Simulation summary

formula, space group, system, method, remark, result
HfNiSi, F-43m, -0.75% biaxial strain in the (001) plane, PBEsol, -, calculated direct band gap 1.078 eV
ordered Hf0.25Ti0.75O2, "C2/m, no. 12", strained +1.2% in shear between [001] and [010], revPBE, -, calculated energy band gap 2.01 eV
HfZrTiN3, P3m1, -, AM05, doubtful: it includes the strain energy of another functional's geometry, E_f -2.05 eV per atom
MoS2, -, "nanosheet, uniaxially strained by -2% along a shortest lattice vector", GFN1-xTB (tight binding), -, calculated direct band gap 1.509 eV